Simulation summary

When C_O-Mg_Zr in monoclinic zirconium(IV) oxide in P21/c (charge +1, spin 1/2, on the O site with 3 Zr at a mean 2.09 Å, about C1 symmetry, nucleus: O with 1 C at 1.36 Å and 2 Zr at 2.11 to 2.43 Å, 1.36 Å from the atom with the most spin) is calculated with r2SCAN on HSE06 geometries (remark: this charge is never the stable one; in a test radical the isotropic part was over 25% off the all-electron value), the a_iso(¹⁷O) is -33.5 MHz and the ¹⁷O anisotropic hfi parameter (A∥ − a)/2 is -17.4 MHz.
When Sn_Hf-Y_Hf in monoclinic hafnium(IV) oxide in P21/c (charge +1, spin 1, about C1 symmetry, nucleus: O with 3 Hf at 2.05 to 2.21 Å, 2.59 Å from the atom with the most spin) is calculated with PBEsol on HSE06 geometries, the a_iso(¹⁷O) is -4.89 MHz, the ¹⁷O anisotropic hfi parameter (A∥ − a)/2 is -8.65 MHz, the ¹⁷O NQCC is -2.02 MHz and the atomic spin population (Voronoi partitioning) is 0.115 electrons.
When the Ag_Al defect in alpha-aluminum(III) oxide in R-3c (charge 0, spin 1, about C3 symmetry, nucleus: O with 3 Al at 1.82 to 1.95 Å and 1 Ag at 2.04 Å, 2.04 Å from the atom with the most spin, mean of 3 alike) is calculated with DD-PBE0 on HSE06 geometries, the a_iso(¹⁷O) is -31.7 MHz, the ¹⁷O anisotropic hfi parameter (A∥ − a)/2 is -16.2 MHz, the ¹⁷O NQCC is -3.40 MHz and the atomic spin population (Voronoi partitioning) is 0.174 electrons.